reaction Ru(CH2CHCHCH2)(PhEt)* → Ru(CH2CHCHCH)(PhEt)* + H* on Ru(0001), PhEt: ethylbenzene
functional: optB88-vdW//rev-vdW-DF2
remark: the same calculation in rev-vdW-DF2 missed its lab check
transition-state energy relative to the adsorbed reactant: 0.66 eV
apparent activation energy relative to the gas-phase reactant: -2.60 eV

decomposition of surface-bound MoI2 to surface-bound MoI and I on Mo(110) with 6.2 coadsorbed O atoms per nm², 1.12 nm² surface supercell
functional: optB88-vdW//rev-vdW-DF2
remark: the same calculation in rev-vdW-DF2 missed its lab check on clean surfaces' barriers; the layer rearranges into a higher form than its reference, and a lower one may exist
transition-state energy relative to the adsorbed reactant: 0.41 eV
activation barrier for the back reaction starting from separately adsorbed products: 0.08 eV
difference in gas-referenced transition-state energy between the covered and clean surfaces (covered − clean): 1.29 eV

the reaction SiHF* → SiH* + F* on Si-terminated hexagonal MoSi2(10-11)
functional: optB88-vdW//rev-vdW-DF2
remark: the same calculation in rev-vdW-DF2 missed its lab check
transition-state energy relative to the adsorbed reactant: 0.44 eV

reaction Ir(cod)(Cp)* → Ir(cyclo[CCH2CH2CHCHCH2CH2CH])(Cp)* + H* on Ir(211), cod: 1,5-cyclooctadiene
functional: RPBE//rev-vdW-DF2
transition-state energy relative to the adsorbed reactant: 0.36 eV
apparent activation energy relative to the gas-phase reactant: 0.43 eV

the reaction SiH2I* → SiH2* + I* on Si-terminated C54-TiSi2(111)
functional: optB88-vdW//rev-vdW-DF2
remark: the same calculation in rev-vdW-DF2 missed its lab check
transition-state energy relative to the adsorbed reactant: 0.07 eV

loss of one H atom from adsorbed CF3CHO to the Rh(111) surface, leaving CF3CO* and H*
functional: rev-vdW-DF2
remark: this method missed its lab check
transition-state energy relative to the adsorbed reactant: 0.25 eV
apparent activation energy relative to the gas-phase reactant: -0.99 eV

loss of the I ligand from Al(CH3CH(CH2)CH3)I* to form Al(CH3CH(CH2)CH3)* and I* on Al-terminated gamma-TiAl(110)
functional: r2SCAN+rVV10//rev-vdW-DF2
remark: the same calculation in rev-vdW-DF2 missed its lab check; the slab's lower magnetic state isn't used
transition-state energy relative to the adsorbed reactant: 0.05 eV

the reaction CCCC* → 2 C2* on Si-terminated NiSi2(111)
functional: rev-vdW-DF2
remark: this method missed its lab check; the surface itself rearranges
transition-state energy relative to the adsorbed reactant: 0.78 eV

*Al(N(CH3)2)2(Me-amd) → *Al(N(CH3)2)2 + *Me-amd over NiAl(110) (Al/Ni-terminated), Me-amd: N,N'-dimethylacetamidinate
functional: r2SCAN+rVV10//rev-vdW-DF2
remark: the same calculation in rev-vdW-DF2 missed its lab check; the saddle is mainly another motion than the bond's breaking
transition-state energy relative to the adsorbed reactant: 0.55 eV
apparent activation energy relative to the gas-phase reactant: -2.00 eV

the reaction CH3CH(C)NC(CH3)NCH(CH)CH3* → CH3CH(CH)NC(CH3)N* + CH3CHC* on Co(0001)
functional: rev-vdW-DF2
remark: this method missed its lab check
transition-state energy relative to the adsorbed reactant: 0.58 eV

CH2CHCCH* → CHCHCCH* + H* on the Ni/Si-terminated NiSi(010) surface (lattice parameters b < a < c)
functional: optB88-vdW//rev-vdW-DF2
remark: the same calculation in rev-vdW-DF2 missed its lab check
transition-state energy relative to the adsorbed reactant: 0.98 eV
apparent activation energy relative to the gas-phase reactant: -2.34 eV

loss of one H atom from adsorbed CH3C(O)CHC(CH2)O to the Pt(111) surface, leaving CH2C(O)CHC(CH2)O* and H*
functional: rev-vdW-DF2
remark: this method missed its lab check
transition-state energy relative to the adsorbed reactant: 0.82 eV